DFT-HSE06 gives Rb<sub>2</sub>MgCdF<sub>6</sub> in Fm-3m (biaxially strained by +1% in the (001) plane) a calculated smallest direct gap of 7.176 eV, an energy relative to the unstrained cell of 0.980 meV/atom and a mean in-plane stress, positive in tension of 1.261 GPa. HSE06+D3(BJ) gives SO<sub>2</sub> in P1 a calculated smallest direct gap of 4.564 eV. DD-RSH-CAM gives Cs<sub>2</sub>TiClBr<sub>5</sub> in I4mm a calculated smallest direct gap of 4.224 eV. DFT-PBEsol gives BaSn<sub>2</sub>O<sub>3</sub> in C2/c (pressurized to 1 GPa) a calculated smallest direct gap of 1.467 eV. DFT-HSE06 predicts that K2CaBr4 in I4/mmm has a calculated smallest direct gap of 5.271 eV. HSE03 predicts that PdP<sub>2</sub> in Pa-3 (lattice fixed to that of NiP<sub>2</sub>) has a calculated smallest direct gap of 1.448 eV. DFT-HSE06 gives Ca3SnF2 in Cmcm (at 2 GPa) a calculated smallest direct gap of 1.545 eV. DFT-HSE06 predicts that wadsleyite (Mg<sub>2</sub>SiO<sub>4</sub>) in Imma has a calculated smallest direct gap of 6.655 eV. As measured, Mg2SiO4 (forsterite, Pnma) has a band gap of 8.8 eV (298 K, approximate value). DD-RSH-CAM gives C<sub>12</sub>H<sub>12</sub>S<sub>4</sub> in P2<sub>1</sub>/c a calculated smallest direct gap of 3.432 eV. evGW0@r2SCAN gives GaAlAs2 in P3m1 (on the lattice of GaAlP2) a calculated smallest direct gap of 2.245 eV. HSE12 predicts that Zn<sub>3</sub>Cd<sub>5</sub>Se<sub>4</sub>Te<sub>4</sub> in Cm has a calculated smallest direct gap of 1.346 eV and a median energy of the optical transitions of 5.730 eV. DFT-r2SCAN gives Mg<sub>3</sub>Ga<sub>2</sub>P<sub>4</sub> in C2/c (pressurized to 6 GPa) a calculated smallest direct gap of 1.183 eV.